{"compound": "RbNpCl₄", "space_group": "C2/c", "method": "r2SCAN+rVV10", "sizes of spin moments (with spin-orbit coupling, Np) [μB]": 3.57, "net spin moment (with spin-orbit coupling) [μB per formula unit]": 3.88}